Calculated properties

r²SCAN+rVV10 run on tetragonal Ba8As5Te (space group I-4) finished: avg. Bader vol. (Ba) = 29.2 Å³, avg. Bader vol. (As) = 43.8 Å³, avg. Bader vol. (Te) = 48.3 Å³
r2SCAN run on orthorhombic VPd6Zn5 (space group Cmmm) finished: avg. Bader vol. (V) = 10.5 Å³, avg. Bader vol. (Pd) = 17.0 Å³, avg. Bader vol. (Zn) = 11.4 Å³
r2SCAN run on tetragonal ZrRuPdGa (space group I-4m2) finished: avg. Bader vol. (Zr) = 12.5 Å³, avg. Bader vol. (Ru) = 19.0 Å³, avg. Bader vol. (Pd) = 18.0 Å³, avg. Bader vol. (Ga) = 13.8 Å³
HSE06 run on triclinic ZnAl2Te2Se2 (space group P1) finished: calculated smallest direct band-gap energy Eg,dir = 2.78 eV, calculated band gap including spin-orbit coupling = 2.62 eV, calculated direct gap Eg,dir with spin-orbit coupling included = 2.62 eV